Simulation summary

amorphous Ta2O5 with 4.7 OH groups/nm², surface O atom (bonded to H and Ta, and to Al of the adsorbate; 2.3 Å below the adsorbate-free surface's top heavy atom) beside the adsorbed product of the step O-H* + O-AlEt2* → (O)2AlEt* + C2H6 (earlier: AlEt3 monomer binds at O-H and loses Et as C2H6), at a coverage of 0.79/nm² | r²SCAN on r²SCAN+rVV10 geometries (remark: one small patch, and a learned potential made the glass; the surface is metastable, as it has a lower form; the product may have lower forms) | atoms-in-molecules (AIM) charge on O in the ground state: -1.46 e | O Bader charge (core-hole state, incl. hole charge): -1.01 e
O vacancy with added H and NH2 near the interface of SiO2 on Si(001) (model 2), in the silicon, 0.8 Å away from interface 1 | r2SCAN meta-GGA (remark: one site in one model; one charge is only metastable; a lower structure may be missing; the same calculation in HSE06 missed its lab check) | E(+2/0) − EV, with EV of Si: -0.04 eV | E(+1/0) − EV, with EV of Si: -0.13 eV